DFT results

SOGGA run on BaZnGa2Al (I-4m2), neutral Ba vacancy, 25-atom host supercell, chemical potentials taken from the elemental phases (remark: doubtful: it includes the strain energy of another functional's geometry) finished: formation enthalpy = 3.76 eV
DFT (PBEsol) run on Ti2MnIr2NiAl2 (P-4m2), neutral Mn-on-Ir antisite (site 2 of 2), 32-atom cell, from the pure elements finished: formation enthalpy = 1.73 eV
DFT (r2SCAN) run on Ta3Mo (Immm), neutral Ta vacancy (site 2 of 2), Ta-rich case, periodic cell with 36 atoms finished: formation enthalpy = 3.54 eV
hybrid DFT (HSE06) run on Nb2RhCo (P4/mmm), neutral Nb vacancy, 32-atom cell, from the pure elements (remark: doubtful: it includes the strain energy of another functional's geometry) finished: formation enthalpy = 1.49 eV
DFT (r2SCAN) run on Si11C (P-4m2), neutral C interstitial, Si-rich case, periodic cell with 48 atoms finished: formation enthalpy = 1.70 eV
r²SCAN+rVV10 run on LaFeCoB2 (I-4m2), neutral antisite Co on the B sublattice, 25-atom host supercell, chemical potentials taken from the elemental phases finished: formation enthalpy = 2.97 eV
DFT (r2SCAN) run on Si5Ge7N16 (P1), neutral N vacancy (site 10 of 16), 28-atom host supercell, chemical potentials taken from the elemental phases finished: formation enthalpy = 3.94 eV
DFT-LDA run on HgZnSeTe (P3m1), neutral Zn vacancy (next to 3 Se and 1 Te), 32-atom host supercell, chemical potentials taken from the elemental phases finished: formation enthalpy = 2.01 eV
r²SCAN+rVV10 run on InGaAlSb3 (Pm), neutral In vacancy (site 2 of 2), 48-atom host supercell, chemical potentials taken from the elemental phases (remark: doubtful) finished: formation enthalpy = 2.03 eV
vdW-DF3-opt1 run on SnGeSi4 (P-3m1), neutral antisite Si on the Sn sublattice, 36-atom host supercell, chemical potentials taken from the elemental phases (remark: doubtful: it includes the strain energy of another functional's geometry) finished: formation enthalpy = -0.49 eV
DFT (r2SCAN) run on K2NaTlI4 (P2/m), neutral interstitial O atom, 32-atom host supercell, chemical potentials taken from the elemental phases finished: formation enthalpy = 0.45 eV
DFT (r2SCAN) run on ScZrZn2 (Fm-3m), neutral antisite Zr on the Sc sublattice, 32-atom host supercell, chemical potentials taken from the elemental phases finished: formation enthalpy = 0.04 eV
DFT (r2SCAN) run on Ag2Cu (P-3m1), neutral Cu vacancy (12-fold site), Cu-rich case, periodic cell with 36 atoms finished: formation enthalpy = 0.84 eV
DFT (r2SCAN) run on Mg2Ge3O8 (P63mc), neutral Mg vacancy (6-fold site), 26-atom cell, from the pure elements finished: formation enthalpy = 10.06 eV
rev-vdW-DF2 run on Mo4S7Te (Cm), neutral S vacancy (site 6 of 7), 24-atom host supercell, chemical potentials taken from the elemental phases finished: formation enthalpy = 3.17 eV
r²SCAN+D4 run on Li2BaSiTe4 (I-42m), neutral antisite Li on the Si sublattice, 32-atom host supercell, chemical potentials taken from the elemental phases finished: formation enthalpy = 1.77 eV
DFT (PBEsol) run on NaSrRhF6 (P312), neutral F vacancy, 27-atom host supercell, chemical potentials taken from the elemental phases finished: formation enthalpy = 4.42 eV
DFT (r2SCAN) run on Na2RuF6 (P-31m), neutral F vacancy, 27-atom host supercell, chemical potentials taken from the elemental phases (remark: doubtful: the reference from which the result counts may be unsound) finished: formation enthalpy = 3.74 eV
PET-OMat-S (machine-learned potential) run on Ta2W3MoN6 (P3m1), neutral Ta-on-Mo antisite, 48-atom cell, from the pure elements finished: formation enthalpy = -1.05 eV
DFT (PBEsol) run on Ca2In8Ga (P4/mmm), neutral interstitial C atom, 33-atom host supercell, chemical potentials taken from the elemental phases (remark: doubtful: it relaxed to a cell whose proportions differ from the given one's by over 8%) finished: formation enthalpy = 2.48 eV
DFT (r2SCAN) run on YSc3In2N6 (P-3m1), neutral interstitial H atom, 36-atom host supercell, chemical potentials taken from the elemental phases finished: formation enthalpy = 1.42 eV
OFR2 run on YWO4 (C2/c), neutral O vacancy (3-fold site), 24-atom cell, from the pure elements (remark: doubtful: it includes the strain energy of another functional's geometry) finished: formation enthalpy = 5.26 eV
DFT (PBEsol) run on CaAuZnGa2 (Imm2), neutral antisite Au on the Ga sublattice (4-fold site), 25-atom host supercell, chemical potentials taken from the elemental phases finished: formation enthalpy = 0.05 eV
DFT (PBEsol) run on SnGeSTe (Pm), neutral antisite S on the Te sublattice, 32-atom host supercell, chemical potentials taken from the elemental phases finished: formation enthalpy = -0.48 eV